{"formula": "β-ZrF4 (-111) surface", "case": "ligand transfer F* + SiCl2(CH3)2 → Cl* + SiFCl(CH3)2, which hands Cl to a top Zr atom (originally bonded to 6 F), 1.80 nm² supercell", "xc": "HSE06-D3(BJ)//r²SCAN+rVV10", "remark": "r2SCAN+rVV10 missed its lab check on barriers; the barrier may be largely the molecule's release from another site", "activation barrier (from the adsorbed state) [eV]": 1.06, "transition-state energy (relative to the separated reactants) [eV]": 0.36, "reverse barrier (from the adsorbed products) [eV]": 1.06, "overall barrier (largest rise from any state to a later one, desorption included) [eV]": 1.06}
{"formula": "silver diffusion along the CSL heterointerface of Cu(111) and Ta-terminated TaN(0001) in the WC structure", "case": "coincidence-site match of 4:3 surface cells, θ = 30°, TaN strain -0.6%, -0.6%", "xc": "RPBE", "remark": "the same calculation in r2SCAN missed its lab check; an idealized interface", "energy of the substitutional Ag above the most stable state of Ag there [eV]": 0.00, "energy of the pair of substitutional Ag and a vacancy on Cu sites above the most stable state of Ag there [eV]": 0.34}
{"formula": "a-InGaZnO4 (cooling rate 3 K/ps)", "case": "Ga atom (bonded to 5 O at 1.88 to 2.04 Å), sample 6, generated by quenching, no defect introduced", "xc": "r²SCAN with semicore states", "remark": "such values missed their lab check; a learned potential made the glass; the sign means little, as η is near 1", "quadrupole coupling C_Q of ⁷¹Ga [MHz]": -14.5}
{"formula": "bare germanium (001) surface with a 2×1 reconstruction", "case": "band of the antisymmetric P-H stretch of PH2 bonded to Ge (one mode per cell) at the reacting site after the step PH3(g) → PH2* + H* (at the two atoms of one dimer (bare Ge and bare Ge)), 2.6 nm² surface cell", "xc": "rev-vdW-DF2", "remark": "not checked against measurements; the product may have lower forms", "infrared intensity (per cell, field normal to the surface) [km/mol]": 2.8}
{"formula": "H-covered Ru(0001) (θ = 1 ML, fcc sites)", "case": "surface Ru atom (bonded to 3 H and 9 Ru, and to Si of the adsorbate; 0.3 Å above the adsorbate-free surface's top heavy atom; one of 2 alike) beside reacted SiH2(NHtBu)2 (turned into C8H23N2Si (with H from the slab, on Ru)), coverage 0.63 × 10¹⁴ cm⁻²", "xc": "r²SCAN+rVV10", "remark": "other products may be lower", "shortest bond length Ru-H [Å]": 1.66, "longest bond length Ru-H [Å]": 1.85, "shortest bond length Ru-Ru [Å]": 2.70, "longest bond length Ru-Ru [Å]": 2.88, "bond length Ru-Si (to the adsorbate) [Å]": 2.34}
{"formula": "cadmium-doped cubic BN (space group F-43m), 6.25% B-site substitution, 5.3×10²¹ cm⁻³", "case": "regularly spaced neutral dopants, constrained to the pristine r2SCAN cell, no SO coupling", "xc": "TASK on r²SCAN geometries", "remark": "not checked against measurements; its carriers are neither clearly free nor bound; the valence band edge is ill-defined", "calculated mean energy of the lowest minority-spin impurity band in the gap (above the valence band edge) [eV]": 0.16, "calculated bottom of the lowest minority-spin impurity band in the gap (above the valence band edge) [eV]": -0.06, "calculated top of the lowest minority-spin impurity band in the gap (above the valence band edge) [eV]": 0.96, "filling of the lowest minority-spin impurity band in the gap [%]": 96, "share on Cd of the lowest minority-spin impurity band in the gap [%]": 24, "share on Cd's neighbors of the lowest minority-spin impurity band in the gap [%]": 47}
{"formula": "β-Si3N4(0001) covered with NH2 (6.0 nm⁻²) and NH (6.0 nm⁻²)", "case": "band of the N-H stretch of weakly hydrogen-bonded NH bonded to Hf and Si (one mode per cell) at the reacting site after the step N-Hf(NH2)(NEtMe)2* + NH3 → N-Hf(NH2)2(NEtMe)* + HNEtMe (earlier: Hf(NEtMe)4 binds at N-H and loses NEtMe as HNEtMe, then NH3 replaces the grafted group's NEtMe with NH2, releasing HNEtMe), 1.5 nm² surface cell", "xc": "DFT (PBEsol)", "remark": "not checked against measurements; the product may have lower forms; rough, from few k-points", "infrared intensity (per cell, summed over both in-plane directions) [km/mol]": 70}
{"formula": "the gas-phase ligand exchange Pt(CH3)3Cp + Zn(C2H5)2 → Pt(C2H5)(CH3)2Cp + Zn(C2H5)(CH3)", "xc": "ωB97M-V//ωB97X-D3(BJ)", "remark": "not checked against measurements; DFT didn't confirm the whole path; part of the path wasn't followed, so the barrier may be higher", "transition-state enthalpy at 298 K (relative to the separated reactants, singlet path, step 2 of 2) [kJ/mol]": 100.2}
{"formula": "the aqueous cleavage of the Si-C bond of Si(OH)2F-CH3 (a cluster model of a low-k organosilicate) by two HF", "case": "3 further explicit waters, etchant at 1 mol/L, its parts already together, associative path", "xc": "ωB97M-V/C-PCM//B3LYP-D4", "remark": "this method missed its lab check", "Gibbs energy of the reactant complex relative to the separated reactants (25 °C) [kJ/mol]": 21.5, "Gibbs energy of the first transition state relative to the separated reactants (Si-F forms, 25 °C) [kJ/mol]": 64.4, "Gibbs energy of the first intermediate relative to the separated reactants (adduct, 25 °C) [kJ/mol]": 47.5, "Gibbs energy of the second transition state relative to the separated reactants (Si-F forms and 2 H transfers, 25 °C) [kJ/mol]": 103.7, "Gibbs energy of the second intermediate relative to the separated reactants (adduct, 25 °C) [kJ/mol]": 30.5, "Gibbs energy of the third transition state relative to the separated reactants (Si-C breaks and H transfer, 25 °C) [kJ/mol]": 143.9}
{"formula": "the reaction MoO2Br2* → MoO2Br* + Br* on Si-terminated Mo5Si3(110)", "xc": "optB88-vdW//rev-vdW-DF2", "remark": "this method puts whole depositions too far uphill", "reaction energy (each species adsorbed separately) [eV]": -0.81}
{"formula": "β-Ga2O3", "sg": "C2/m", "case": "Ir dopant on a Ga site (Ir_Ga), Ga(oct) site, charge state 0, [defect] = 1 × 10²⁰ cm⁻³", "xc": "PBEsol (partly with r²SCAN force constants) + T-matrix and Boltzmann transport", "remark": "the same calculation in r2SCAN missed its lab check; the longest shear waves are probably too slow", "mean phonon-defect scattering rate from the mass change alone (1 THz) [ns⁻¹]": 0.35}
{"formula": "zinc blende ZnO doped with Si on 2.08% of cation sites, charge-compensated by cation vacancies on 2.08% of cation sites", "case": "fully relaxed Zn46SiO48 supercell, one special quasi-random structure", "xc": "r²SCAN+rVV10", "remark": "not checked against measurements", "lattice constant a [Å]": 4.532}
{"formula": "Ru1 Si1", "sg": "Pm-3m", "case": "Cu diffusion via vacancies, replacing ruthenium, with a ruthenium-site vacancy as its partner", "xc": "PBEsol on r²SCAN geometries", "remark": "the same calculation in r2SCAN missed its lab check; an upper bound", "activation energy of diffusion at a fixed vacancy concentration [eV]": 3.50}
{"formula": "AlH2(N(CH3)2) adsorbed on Al-terminated D023-ZrAl3(110)", "xc": "detailed balance with unit sticking on RPBE//rev-vdW-DF2", "remark": "the same calculation in rev-vdW-DF2 missed its lab check on binding energies", "log10 of the desorption rate constant in s⁻¹ (200 °C)": 1.1, "log10 of the desorption rate constant in s⁻¹ (300 °C)": 4.0, "log10 of the desorption rate constant in s⁻¹ (400 °C)": 6.1}
{"formula": "clean GaAs(111)A-(2×2) surface", "case": "reaction Ga(CH3)3(g) → Ga(CH3)2* + CH3* (dissociative adsorption; Ga(CH3)2 goes to the As atom and CH3 to the Ga atom) at two bonded surface atoms (bare Ga and bare As), 1.66 nm² supercell", "xc": "rev-vdW-DF2//r²SCAN+rVV10", "remark": "r2SCAN+rVV10 missed its lab check on barriers", "activation barrier (from the adsorbed state) [eV]": 0.18, "transition-state energy (relative to the separated reactants) [eV]": -0.35, "reverse barrier [eV]": 0.54, "overall barrier (largest rise from any state to a later one) [eV]": 0.18}
{"formula": "ScCl3* → ScCl2* + Cl* on Al/Sc-terminated Al3Sc(111) with 3.4 preadsorbed CH3CH(CH2)CH3 per nm²", "case": "supercell area of 1.16 nm²", "xc": "harmonic transition-state theory on rev-vdW-DF2", "remark": "this method missed its lab check on clean surfaces' barriers; the saddle has no imaginary mode on a rigid slab; the layer rearranges into a higher form than its reference, and a lower one may exist; may be too fast, as any rise to the separated fragments isn't counted", "log10 of the reaction probability per collision from the gas (300 °C, if the layer doesn't block it)": 0.0}
{"formula": "monoclinic ZrO2", "sg": "P21/c", "case": "interstitial C, net spin 1 μB at charge -1 and 0 μB at charge -2, in a metastable form at charge -2", "xc": "HISS", "remark": "one charge is never the lowest (negative U); the host also self-traps holes; such values missed their lab check", "vertical emission energy if radiative (hole capture at charge -2) [eV]": 3.12, "vertical photoionization energy (hole release from charge -1) [eV]": 5.65}
{"formula": "amorphous In-Ga-Zn oxide (In:Ga:Zn = 1:4:1)", "case": "Ga atom (bonded to 4 O at 1.81 to 1.88 Å) (the higher in coupling of 2 such), defect-free, quenched sample 4", "xc": "r²SCAN with semicore states", "remark": "such values missed their lab check; a learned potential made the glass", "quadrupole coupling C_Q of ⁷¹Ga [MHz]": 25.6}
{"formula": "a free-standing (101) film of 6 cation layers cut from anatase (I41/amd) TiO2", "case": "2×1 cell, bare, doped with 2 Dy for Ti and 1 O vacancy per 39 Å² cell, dopants in the middle layers", "xc": "one-shot HSE06 on r²SCAN+rVV10 orbitals and geometries", "remark": "not checked against measurements; one-shot gaps come out too wide in this compound; the k-mesh can miss a band edge; 4f levels left out", "electron affinity (face with the higher vacuum level) [eV]": 4.03, "electron affinity (face with the lower vacuum level) [eV]": 3.84, "calculated band gap (counting any surface states) [eV]": 4.37}
{"formula": "amorphous Ga-Zn oxide (Ga:Zn = 5:1)", "case": "O atom (bonded to 3 Ga; 2.77 Å from the defect) at an O vacancy holding one H (charge +1; as H on metal; the missing O was bonded to 3 Ga; nearest metals Ga at 1.9 Å, Ga at 2.0 Å, Ga at 2.3 Å, Ga at 3.4 Å and Ga at 3.4 Å)", "xc": "r2SCAN meta-GGA", "remark": "not checked against measurements; a learned potential made the glass; without the cell's charged background, about 0.2 eV higher per unit of positive charge; with the core hole its sign may differ", "initial-state O 1s binding-energy shift (relative to its element's mean in the defect-free film) [eV]": -0.54, "initial-state O 1s binding-energy shift (relative to the same atom without the defect) [eV]": 0.03}
{"formula": "Al1 Ni1", "sg": "Pm-3m", "case": "Cr diffusion via vacancies, at a Ni lattice site with a paired Ni vacancy, rich limits bounded by the pure elements or by spontaneously forming vacancies, no competing compounds included", "xc": "optB86b-vdW on r²SCAN geometries", "remark": "the same calculation in r2SCAN missed its lab check; an upper bound; diffusion in real samples may be far faster", "activation energy of diffusion with equilibrium vacancies (Ni-rich) [eV]": 3.54, "activation energy of diffusion with equilibrium vacancies (Al-rich) [eV]": 2.48}
{"formula": "aqueous H2O2 + F⁻ oxidation of the Si–C bond of Si(OSiH3)2(OH)–CH3, a cluster model of low-κ OSG", "case": "3 extra waters included explicitly, relative to the preassociated etchant at 1 M, multistep oxidation path", "xc": "LC-ωPBE-D3(BJ)/SMD//B3LYP-D4", "remark": "this method missed its lab check; the change with temperature is unreliable", "log10 of the Eyring rate per bond in s⁻¹ (80 °C, 1 mol/L of preassociated etchant)": -16.8}
{"formula": "COH* dissociation to CO* and H* on C54-phase TiSi2(131) with mixed Si/Ti termination (indexed with a < b < c)", "xc": "harmonic transition-state theory on r²SCAN+rVV10//rev-vdW-DF2", "remark": "the same calculation in rev-vdW-DF2 missed its lab check on barriers", "log10 of the forward rate constant in s⁻¹ (200 °C)": 6.9, "log10 of the forward rate constant in s⁻¹ (300 °C)": 8.0, "log10 of the forward rate constant in s⁻¹ (400 °C)": 8.7, "log10 of the backward rate constant in s⁻¹ (300 °C, per site at unit coverages)": -0.5}
{"formula": "bond scission step CHCCHCC* → CCCHCC* + H* on the Al/Co-terminated (110) facet of CoAl at an initial coverage of 4.4 O* per nm²", "case": "supercell area of 0.91 nm²", "xc": "rev-vdW-DF2", "remark": "counts from the reactant's rearranged layer", "C-H distance in the transition state (breaking bond) [Å]": 1.61, "magnitude of the transition state's imaginary frequency (rigid slab) [cm-1]": 809, "net Bader charge on the adsorbate in the transition state [e]": -1.86, "zero-point correction to the forward barrier [eV]": -0.13}